At the DFT-PBEsol level, VNbO5 (space group No. 10) shows a calculated Eg of 1.07 eV.